Simulation summary

Task: estimate the MACE-MPA-0 (machine-learned potential) result for LaCoBi2 (P4/nmm).
Answer: volume per atom 26.3 Å³ per atom

Q: What does hybrid DFT (HSE06) give for Lu3Rh2Pt (P4/mmm)?
A: The volume per atom is 19.2 Å³ per atom.

Q: What does HISS+SOC give for NbAl8 (I4/mmm)?
A: The volume per atom is 16.1 Å³ per atom.

Q: What does PET-OMat-S (machine-learned potential) give for Pb7SSe5Te (R3m) (+1.5% uniaxial strain along [0001])?
A: The volume per atom is 30.4 Å³ per atom.